crystal & space group & method & remark & result \\
\hline
CsZnI3 & Cmc2_1 & DFT (LDA) & - & calculated band gap 2.9 eV \\
LuInS2 & R3m & PET-OMAD-S (machine-learned potential) & without LO-TO splitting & highest zone-center phonon 295 cm-1 \\
ordered Mg0.5Cd0.5S & P-4m2 & PBEsol+D4 & - & mean electronic relative permittivity 5.064; long-wavelength refractive index (mean over directions) 2.250; birefringence (extraordinary less ordinary index) -0.018 \\
MnCo2Pt & P4/mmm & DFT-HSE06 & without LO-TO splitting & highest zone-center phonon 261 cm-1 \\